Computed values

| compound | space group | system | theory | surface energy γ [J/m^2] |
|---|---|---|---|---|
| cubic PdSbY | F-43m | (310) surface | r2SCAN+rVV10 | 1.4 |